Computed values

| compound | symmetry | system | method | remark | net magnetization [μB per atom] | experiment |
|---|---|---|---|---|---|---|
| BiRuPb2O6 | - | (001)-oriented film, about 8 Å thick (on the ordered crystal's own axes) | DFT (PBEsol) | not the ground state | 0.28 | - |
| Ni2W | - | (110)-oriented film, about 11 Å thick ({111} on the underlying cubic axes), with Co for the outermost Ni | DFT (r2SCAN) | - | 0.34 | - |
| tetragonal NiCoCaGe2(100) surface | I-4m2, #119 | 4.0 Å film | hybrid DFT (HSE06) | - | 0.41 | - |
| tetragonal SnNi2Tb2 | P4/mbm, #127 | - | hybrid DFT (HSE06) | - | 2.47 | - |
| orthorhombic NiCdF4(100) surface | Cmmm, #65 | 10.4 Å film | PBEsol+U | - | 0.33 | - |
| Y6MnSn2 | - | (10-10) film, about 14 Å thick (on the ordered crystal's own axes), with Pb for the outermost Sn | HSE12 | - | 0.01 | - |
| tetragonal Cu2FeMnTe4 | P-42m, #111 | - | PBEsol+SOC | not the ground state | 0.64 | - |
| hexagonal Ga2Tb | P6/mmm, #191 | - | optPBE-vdW | - | 1.98 | - |
| tetragonal VCs2F4 | I4/mmm, #139 | - | DFT (r2SCAN) | not the ground state | 0.43 | - |
| monoclinic Ru2Cr(001) surface | C2/m, #12 | 12.0 Å film | BEEF-vdW | - | 0.28 | - |
| triclinic MnLiNaI3Br | P1, #1 | - | DFT (PBEsol) | - | 0.71 | - |
| PuSb | Fm-3m | (001) surface, 15.3 Å film | mTASK | - | 2.51 | - |
| PdCrP | - | (10-10)-oriented film, about 11 Å thick, with Mn for the outermost Cr | DFT (r2SCAN) | - | 1.18 | - |
| tetragonal Ni3Mn | I4/mmm, #139 | - | PBEsol+SOC | not the ground state | 0.88 | Ni3Mn (Cu3Au type (L1_2), Pm-3m): saturation moment per atom = 1.02 μB |
| EuPdP | P63/mmc | - | DFT (PBEsol) | - | 2.18 | - |
| orthorhombic Co3W | Pmmn, #59 | - | hybrid DFT (HSE06) | - | 0.91 | - |
| Ba2LaRuS6 | Fm-3m | - | HISS | not the ground state | 0.30 | - |
| cubic RhNaF6(001) surface | Fm-3m, #225 | 8.3 Å film | DFT (LDA) | - | 0.25 | - |
| tetragonal Ni2PtFe3(110) surface | P4/mmm, #123 | 3.6 Å film | hybrid DFT (HSE06) | - | 2.01 | - |
| cubic CeSb(001) surface | Fm-3m, #225 | 9.4 Å film | DFT (PBEsol) | - | 0.43 | - |
| tetragonal IrFe5(110) surface | P4/mmm, #123 | 7.9 Å film | DFT (PBEsol) | - | 2.15 | - |
| rhombohedral RuLi2Br6 | R-3, #148 | - | PBEsol+SOC | - | 0.22 | - |
| tetragonal Ni4Rh(110) surface | I4/m, #87 | 7.9 Å film | hybrid DFT (HSE06) | doubtful: the cells may be in different spin or electronic states, so their differences needn't come from the stated change | 0.93 | - |
| trigonal Ni2CoFe(11-20) surface | P-3m1, #164 | 7.4 Å film | optB88-vdW | - | 1.44 | - |
| Co2PtPd | P4/mmm | (110) surface, 3.7 Å film | DFT (r2SCAN) | - | 1.26 | - |
| tetragonal CoLaBC(001) surface | P4/nmm, #129 | 7.7 Å film | hybrid DFT (HSE06) | doubtful: the cells may be in different spin or electronic states, so their differences needn't come from the stated change | 0.25 | - |
| tetragonal NiIr2O6 | P42/mnm, #136 | - | hybrid DFT (HSE06) | - | 0.22 | - |
| hexagonal MnNbAs(10-10) surface | P-62m, #189 | 22.3 Å film | DFT (r2SCAN) | not the ground state | 1.14 | - |
| hexagonal CoIrRu2(11-20) surface | P-6m2, #187 | 6.7 Å film | DFT (PBEsol) | - | 0.42 | - |
| tetragonal AlCoY2 | P4/mmm, #123 | - | hybrid DFT (HSE06) | - | 0.25 | - |
| PtCoSr2O6 | - | (100)-oriented film, about 8 Å thick, with Se for the outermost O | hybrid DFT (HSE06) | - | 0.37 | - |
| EuHfS3 | Pnma | (100) surface, 14.1 Å film | HISS | - | 1.40 | - |